DFT results

| Formula | Symmetry | System | Functional | Remark | Result |
|---|---|---|---|---|---|
| TaW<sub>4</sub> | #87 | (100) facet, 17.8 Å thick film | HSE | - | density of states within about 0.2 eV of the Fermi level 0.418 states/eV per atom |
| Y3NiIn2Ga3 | P31m | Zn substituting for Ga, 1 in 9 | MACE-MPA-0 (machine-learned potential) | - | substitution energy 0.37 eV |
| In<sub>6</sub>Al<sub>7</sub> | #166 | neutral Al vacancy defect (6-fold site), 26 atoms per supercell | r²SCAN | - | density of states within about 0.4 eV of the Fermi level 0.391 states/eV per atom |
| Si3C2Ge | Pmn21 | (100) surface, 9.3 Å film | GGA-PBEsol | - | electron affinity 4.83 eV |
| La2PdO2 | I4/mmm | (101) surface, 11.3 Å film | HSEsol | - | electron affinity 2.01 eV |
| In4Al3P2As5 | P1 | neutral P vacancy (next to 3 Al and 1 In), 28-atom cell | r²SCAN | doubtful | net spin moment of the cell 0.333 μB; largest spin moment on one atom 0.042 μB |
| YCu<sub>3</sub>Ga<sub>2</sub> | #65 | neutral Y vacancy defect, 36-atom supercell, referenced to the pure elements | PET-MAD-S 1.6 (machine-learned potential) | - | formation energy 3.98 eV |
| SrInP | P3m1 | Tl substituting for In, 1 in 9 | HSE | - | computed widest gap near the Fermi level 0.960 eV; computed gap between filled and empty levels 0.960 eV |